First-principles data

formula, space group, method, R at λ = 450 nm [%], R at λ = 550 nm [%], R at λ = 633 nm [%], R at λ = 650 nm [%]
AgTiB, R3m, r2SCAN, 35, 53, 58, 61
Sn2ZnPtBa, P4/nmm, r2SCAN, 45, 47, 54, 53
AlCoFeB2, Amm2, r2SCAN, 41, 41, 45, 46
Na3Pt9B5, Cmcm, r2SCAN, 46, 50, 53, 54
MnRhZn6, P-6m2, r2SCAN, 51, 49, 51, 51
AgCu4Pd, F-43m, r2SCAN, 60, 65, 62, 62
B2 ZnY, -, r2SCAN, 50, 49, 49, 49
Cu6AuGa2, Immm, r2SCAN, 57, 69, 79, 80